Simulation summary

Co2Au3In2Bi in Pmm2, orthorhombic was studied in r2SCAN, where its total magnetic moment per atom equals 0.43 μ_B/atom.

Na6CrFeSi2C2O14 in Pm was studied in HSE06 (remark: not the ground state), where its lattice parameter along the a axis equals 5.215 angstrom, its lattice parameter b equals 6.552 angstrom, its c lattice constant equals 8.832 angstrom, its ρ_calc equals 3.028 g/cc, its average nearest-neighbor distance ⟨dNN⟩ equals 1.693 angstrom and its angle β between the conventional lattice vectors a and c equals 91.65 °.